Simulation summary

Q: What does r2SCAN+rVV10+SOC give for TaV3Ga4 in Cm (remark: doubtful: it includes the strain energy of another functional's geometry)?
A: The enthalpy of mixing ΔH_mix from the Cmcm end members TaGa and VGa is 47.17 meV atom⁻¹.

Task: estimate the DFT-PBEsol result for TaVGa2 in Pm (remark: doubtful: the cell and its end members may not have kept one structure).
Answer: enthalpy of mixing ΔH_mix from the Cmcm end members TaGa and VGa 84.09 meV atom⁻¹

Task: estimate the SevenNet-0 (machine-learned potential) result for Ta3VGa4 in Cm (remark: doubtful: the cell and its end members may not have kept one structure).
Answer: enthalpy of mixing ΔH_mix from the Cmcm end members TaGa and VGa 11.12 meV atom⁻¹